First-principles data

According to r2SCAN meta-GGA, NbFe₄Cu in F-43m, cubic has a plasma frequency of 3.31 eV, a rms Fermi velocity of 2.20 ×10⁵ m/s, a resistivity times mean free path of 12.0 ×10⁻¹⁶ Ω m² and a spin polarisation of current of 6 %.
At the r2SCAN meta-GGA level, BaPt₃Ga₂ in P6/mmm, hexagonal shows a plasma frequency of 5.31 eV, a rms Fermi velocity of 8.77 ×10⁵ m/s, a resistivity times mean free path of 16.9 ×10⁻¹⁶ Ω m², a lowest plasma frequency of 3.15 eV, a highest plasma frequency of 8.04 eV and a resistivity times mean free path along best axis of 8.22 ×10⁻¹⁶ Ω m².
At the r2SCAN meta-GGA level, Mg8Ir2Pd in Immm shows a plasma frequency of 4.97 eV, a rms Fermi velocity of 6.62 ×10⁵ m/s, a resistivity times mean free path of 13.9 ×10⁻¹⁶ Ω m², a lowest plasma frequency of 4.14 eV, a highest plasma frequency of 5.49 eV and a resistivity times mean free path along best axis of 11.7 ×10⁻¹⁶ Ω m².
According to r2SCAN+U, La4Ni3O10 in I4/mmm has a plasma frequency of 2.30 eV, a rms Fermi velocity of 4.89 ×10⁵ m/s, a resistivity times mean free path of 52.5 ×10⁻¹⁶ Ω m², a lowest plasma frequency of 0.41 eV, a highest plasma frequency of 2.81 eV and a resistivity times mean free path along best axis of 36.1 ×10⁻¹⁶ Ω m².